Computed values

Sc5P4S [I4/mmm] (at 9 GPa) was studied in r2SCAN, where its lattice parameter a equals 3.653 angstrom, its lattice parameter c equals 25.82 angstrom, its density ρ equals 3.671 g cm⁻³, its average nearest-neighbor distance ⟨d_NN⟩ equals 2.561 angstrom, its shortest center-to-vertex distance in the Sc coordination polyhedron equals 2.550 angstrom and its longest Sc–neighbour distance in the first coordination sphere equals 2.617 angstrom. Within PBEsol, Ag4C4N4Te3S [Pm] (+3% biaxial strain in the (001) plane) is found to have a lattice parameter a of 7.645 angstrom, a cell parameter along the b axis of 4.616 angstrom, a lattice parameter c of 11.61 angstrom, a density ρ of 3.857 g cm⁻³, an average nearest-neighbor distance ⟨d_NN⟩ of 1.614 angstrom and a shortest center-to-vertex distance in the Ag coordination polyhedron of 2.158 angstrom. Mg2Zn3S2Te3 [#160] (-1% uniaxial strain along [1-100]) was studied in HSE06, where its lattice parameter a equals 4.186 angstrom, its lattice parameter c equals 52.14 angstrom, its density ρ equals 4.325 g cm⁻³, its average nearest-neighbor distance ⟨d_NN⟩ equals 2.497 angstrom, its shortest center-to-vertex distance in the S coordination polyhedron equals 2.345 angstrom and its longest S–neighbour distance in the first coordination sphere equals 2.518 angstrom. Ca4VBi5O13 [#6] was studied in PBE+U, where its lattice parameter a equals 5.824 angstrom, its cell parameter along the b axis equals 7.116 angstrom, its lattice parameter c equals 9.223 angstrom and its β angle of the conventional unit cell equals 105.4 deg.